First-principles data

| Crystal | Symmetry | Theory | Voigt–Reuss–Hill shear modulus [GPa] | Hill-averaged Young's modulus [GPa] | C11 [GPa] | C12 [GPa] | C13 [GPa] | C33 [GPa] |
|---|---|---|---|---|---|---|---|---|
| CsLaIn2I6 | R3 | PET-OMat-S (machine-learned potential) | 2.10 | 5.81 | 11.33 | 8.68 | 6.61 | 10.43 |